First-principles data

formula, space group, system, theory, remark, result
CH3C(C)NCCH* fragmentation step giving CH3C(C)NC* + CH* on a CoSi(100) slab with an Co/Si mixed termination, -, -, optB88-vdW//rev-vdW-DF2, the same calculation in rev-vdW-DF2 missed its lab check, "ETS − EIS, with the adsorbed reactant as initial state 1.30 eV"
an O vacancy in a stack of orthorhombic Hf0.5Zr0.5O2 between W(001) electrodes with 6.0 more O per nm², -, "6.5 Å from the electrode's outer plane at interface 2, in the orthorhombic Hf0.5Zr0.5O2, at a site bonded to 1 Hf + 2 Zr, 7.5×10¹³ per cm²", LAK, one site in one model, defect charge state q at the Fermi level of the electrode 2 e; electrons donated by the defect to the electrode (Bader) 0.85
tungstenite (WS2), P6_3/mmc, Ru replacing W (Ru_W), HSE06, -, highest stable charge state 1 e
"SiC (polytype 4H, P63mc) with 7.6×10²⁰ cm⁻³ of Sb impurities at 1.56% occupancy of the C sublattice", -, "periodic array of neutral dopants, site beside 4 Si (hexagonal), at the undoped r2SCAN lattice, site symmetry 3m, no spin-orbit coupling", TASK on r2SCAN geometries, "not checked against measurements; another form is close in energy, and other methods may prefer it; the valence band edge is ill-defined", energy shift upon doping of the lowest component of the split valence band maximum -0.205 eV; spectral weight (SW) of the lowest of the levels split from the top of the valence band 55 %; energy shift upon doping of the second-lowest component of the split valence band maximum 0.375 eV; spectral weight w of the second-lowest-lying state split from the VB edge 41 %
the gas-phase ion-pair formation e⁻ + BCl2(OiPr) → BCl2⁻ + OiPr⁺ (rearranged) + e⁻, -, -, B2GP-PLYP-D3(BJ)//ωB97X-D3(BJ), not checked against measurements, thermodynamic threshold (T = 0 K) 10.27 eV
SiCl3 on Rh(111), -, -, rev-vdW-DF2, -, net charge of the adsorbed species by Bader analysis 0.14 e; ΔΦ_ads at an area of 1.01 nm² per adsorbate -0.05 eV; harmonic ν_max of the adsorbate 526 1/cm
third intermediate in the aqueous cleavage of the Si-O bond of SiH2(OH)-OSiH3 (a cluster model of hydrogen silsesquioxane) by HF with H3O⁺, -, "3 further explicit waters, etchant at 1 mol/L, its parts already together, associative path; at this point: adduct", B3LYP-D4/C-PCM, -, internuclear distance of the scissile Si–O bond to the leaving group 2.084 Å; Si-F bond length (entering group) 1.680 Å; angle θ between the newly formed bond and the bond to the leaving group (LG) 179 deg
reaction CF3CF=CHF(g) + e⁻ → CF3CFCF(g) + H⁻(g), -, "parent molecule: (Z)-1,2,3,3,3-pentafluoropropene", B2GP-PLYP-D3(BJ)//ωB97X-D3(BJ), not checked against measurements, thermodynamic threshold (T = 0 K) 4.41 eV
diamond cubic Si, Fd-3m, "Zn on Si's site next to a vacancy of Si, charge -2, spin 1, about C3v symmetry, nucleus: Si with 4 Si at 2.35 to 2.37 Å, 2.37 Å from the atom with the most spin, mean of 6 alike", PBEsol on HSE06 geometries, "rough, as it's sensitive to the k-mesh; the isotropic part lacks core polarization", ²⁹Si isotropic hyperfine coupling constant -4.74 MHz; b(²⁹Si) (A∥ = a + 2b) -1.90 MHz
"C49 TiSi2(001) with a flat, clean surface", -, primitive surface cell, r2SCAN, not checked against measurements, interband reflection probability of electrons 0.08
alpha-Al2O3, -, "Cl-H pair (Cl_O–H_i), charge 0, atom: Al with 1 H at 1.54 Å, 4 O at 1.79 to 2.30 Å and 1 Cl at 2.38 Å, 1.5 Å from the defect", PBEsol ΔSCF on r2SCAN geometries, "such values missed their lab check, which had only other elements", Al 2p binding energy shift with respect to the pristine bulk -0.30 eV
bare molybdenum(110), -, "reaction MoO2Cl2 → MoOCl2* + O* at a full inhibitor layer of HCOOH (bound by HCOOH → CHO2* + ½ H2; 7.2 per nm²), 1.54 nm² cell, gas at 10 Pa", transition-state theory on optB88-vdW//r2SCAN+rVV10, "not checked against measurements; from a constrained structure, not a true saddle; with estimated vibrations", "log10 kr (reverse reaction, kr in s⁻¹) at 400 °C 10.4"
InGaZnO4 with an amorphous structure, -, "O atom (bonded to 2 In and 1 Ga; 3.54 Å from the defect) at an O vacancy (charge 0; the missing O was bonded to 3 In and 1 Zn; nearest metals In at 1.7 Å, Zn at 1.7 Å, In at 2.3 Å, In at 2.6 Å and Ga at 3.6 Å)", r2SCAN, such values missed their lab check; a learned potential made the glass, ¹⁷O quadrupole coupling constant (C_Q) 6.05 MHz; quadrupole asymmetry parameter η 0.31
amorphous phase of In-Ga-Zn-O with 4:2:3 cation stoichiometry, -, O vacancy (charge +1), LAK on r2SCAN geometries, not checked against measurements; a learned potential made the glass; such forms are almost never the stable ones; most sites may ionize in a larger cell, "standard deviation of the full EPR spectrum due to In, Ga and H hyperfine coupling, averaged over 18 sites 207.7 mT; σ of the entire EPR pattern (In, Ga and H hfs), min of 18 sites 52.7 mT; total In, Ga and H hyperfine broadening of the ESR signal (1σ), highest of 18 sites 578.9 mT; site-to-site scatter (1σ, 18 sites) in the standard deviation of the entire EPR pattern arising from In, Ga and H hyperfine interactions 140.7 mT"
bare ruthenium(0001), -, "full inhibitor layer of acetone (bound by acetone → C3H5O* + ½ H2), 1.57 nm² cell, 4.4 molecules per nm²", r2SCAN+rVV10, -, largest opening diameter after removal of the most weakly bound molecule 2.0 Å; surface coverage θ from the molecules' van der Waals radii 0.93; largest gap diameter 1.4 Å; mean vertical distance from the surface to the molecules' topmost atoms 4.4 Å
the gas-phase reaction PH2(NEtMe) → PH2(NHMe) + C2H4, -, -, CCSD(T)//PBE0-D3(BJ), not checked against measurements, single-step enthalpy barrier at 298 K 285.2 kJ/mol